DFT results

We ran PBEsol + dilute-defect thermodynamics with r2SCAN vibrations on osmium antisite on the aluminum site paired with aluminum interstitial in tetragonal Os$_2$Al$_3$ (I4/mmm, No. 139) (lowest such form found) (remark: not checked against measurements; uses lower magnetic states in which it wasn't relaxed) and found that its base-10 logarithm of the equilibrium number of defects per lattice site at 400 °C in the stoichiometric compound is -46.5, its log₁₀ of the thermal-equilibrium defect concentration per lattice site at 400 °C for an 0.2 at.% Al excess is -51.5 and its log₁₀ of the thermal-equilibrium defect concentration per lattice site at 400 °C for an 0.2 at.% Os excess is -41.5.
When Ru vacancy in Ru2Al3 (I4/mmm) is calculated with PBEsol + dilute-defect thermodynamics with r2SCAN vibrations (remark: the same calculation in r2SCAN missed its lab check on diffusion in compounds; uses lower magnetic states in which it wasn't relaxed), the base-10 logarithm of the equilibrium number of defects per lattice site at 400 °C in the stoichiometric compound is -14.8, the log₁₀ of the thermal-equilibrium defect concentration per lattice site at 400 °C for an 0.2 at.% Al excess is -7.9 and the log₁₀ of the thermal-equilibrium defect concentration per lattice site at 400 °C for an 0.2 at.% Ru excess is -21.6.
When an Al monovacancy in tetragonal Al$_4$Ca (I4/mmm, No. 139) (site of multiplicity 4 and symmetry -4m2) is calculated with r2SCAN + dilute-defect thermodynamics with r2SCAN vibrations (remark: this method missed its lab check on diffusion in compounds), the base-10 logarithm of the equilibrium number of defects per lattice site at 400 °C in the stoichiometric compound is -6.3, the log₁₀ of the thermal-equilibrium defect concentration per lattice site at 400 °C for an 0.2 at.% Al excess is -7.2 and the log₁₀ of the thermal-equilibrium defect concentration per lattice site at 400 °C for an 0.2 at.% Ca excess is -3.1.
We ran r2SCAN + dilute-defect thermodynamics with r2SCAN vibrations on a Cu monovacancy in trigonal Cu$_2$Al$_3$ (P$\bar{3}$m1, No. 164) (remark: this method missed its lab check on diffusion in compounds) and found that its base-10 logarithm of the equilibrium number of defects per lattice site at 400 °C in the stoichiometric compound is -2.2, its log₁₀ of the thermal-equilibrium defect concentration per lattice site at 400 °C for an 0.2 at.% Al excess is -2.1 and its log₁₀ of the thermal-equilibrium defect concentration per lattice site at 400 °C for an 0.2 at.% Cu excess is -2.3.